* chlorine-passivated silicon (001) 2×1 surface at −1.5% strain parallel to the surface, reaction H(g) + Cl* → HCl(g) (abstraction by a radical) at a surface Si atom, 2.29 nm² cell: RPBE//r2SCAN+rVV10 (remark: r2SCAN+rVV10 missed its lab check on barriers) Ea (relative to the adsorbed state) 0.22 eV, transition state energy with respect to the isolated reactants 0.26 eV, reverse reaction barrier relative to the adsorbed product state 0.96 eV, ΔE‡_overall, largest rise from any state to a subsequent one, desorption step included 0.26 eV
* α-cristobalite SiO₂(101) with 4.9 single Si-OH groups per nm², etch step (*NH)(*O)2SiF + HCl(g) → (*O)2SiClF···*NH2 (HCl adding across the Si-N back bond; NH in place of one of the site's O neighbours), 1.63 nm² cell: ωB97M-V//r2SCAN+rVV10 with a CCSD(T) cluster correction (remark: r2SCAN+rVV10 missed its lab check on barriers) activation energy Ea, referenced to the adsorbed state 0.85 eV, TS energy relative to separated reactants 0.55 eV, reverse barrier 0.11 eV